Calculated properties

PBE run on TiC on GaN with a 14-plane AlN interlayer (strain −2.2%, indium in plane no. 2 of the channel) (remark: planes in order from the GaN) finished: sheet density = 18.7 10¹²/cm², average Φ_B = 2.38 eV, minimum rumpling of a nitride plane = 0.61 Å, 2DEG depth = 3.80 Å, intersubband energy separation ΔE = 1.02 eV